KAg2SbSe3S (space group Cm) by PBEsol -> elastic Debye temperature 147.1 K
RbClF2 (space group C2/m) by r2SCAN -> elastic Debye temperature 141.3 K
Al4Ni2ScY (space group Amm2, orthorhombic) by PBEsol -> elastic Debye temperature 485.5 K
PdTaS2 (space group R-3m, rhombohedral) by PBEsol -> elastic Debye temperature 318.6 K
Sc2YLa3Se3S3 (space group Cm, monoclinic) by PBEsol -> elastic Debye temperature 318.7 K
AlInS3 (space group R32, rhombohedral) by PBEsol -> elastic Debye temperature 371.2 K
Be3MgH4F4 (space group C2, monoclinic) by PET-MAD-S 1.6 (machine-learned potential) -> elastic Debye temperature 381.2 K
BaSr2Al3Sn3H3 (space group R3) by PBEsol -> elastic Debye temperature 312.1 K